DFT results

PBE0-D3(BJ) run on gas-phase reaction WF5(NEtMe) → WF5 + NEtMe finished: W-N distance to the leaving ligand in the reactant = 1.917 Å, total Wiberg-Mayer bond order to the leaving ligand = 1.11, relaxed force constant of the bond that breaks = 440 N/m, Bader charge on the leaving ligand in the reactant = -0.22 e, electronic dissociation energy to unrelaxed fragments = 420 kJ/mol
PBE0-D3(BJ) run on the gas-phase reaction W(NH2)6 → W(NH2)5 + NH2 finished: W-N distance to the leaving ligand in the reactant = 1.988 Å, total Wiberg-Mayer bond order to the leaving ligand = 0.93, relaxed force constant of the bond that breaks = 311 N/m, Bader charge on the leaving ligand in the reactant = -0.48 e, electronic dissociation energy to unrelaxed fragments = 393 kJ/mol
PBE0-D3(BJ) run on gas-phase reaction WCl5(NCMe) → WCl5 + MeCN, NCMe: acetonitrile finished: W-N distance to the leaving ligand in the reactant = 2.176 Å, total Wiberg-Mayer bond order to the leaving ligand = 0.39, relaxed force constant of the bond that breaks = 120 N/m, Bader charge on the leaving ligand in the reactant = 0.07 e, electronic dissociation energy to unrelaxed fragments = 133 kJ/mol
PBE0-D3(BJ) run on the gas-phase reaction WF6(NH3) → WF6 + NH3 finished: W-N distance to the leaving ligand in the reactant = 2.268 Å, total Wiberg-Mayer bond order to the leaving ligand = 0.45, relaxed force constant of the bond that breaks = 125 N/m, Bader charge on the leaving ligand in the reactant = 0.22 e, electronic dissociation energy to unrelaxed fragments = 160 kJ/mol